First-principles data

Compound; Symmetry; Theory; V/N [Å³/atom]
orthorhombic Bi2Ru; No. 58; r2SCAN+rVV10+SOC; 23.8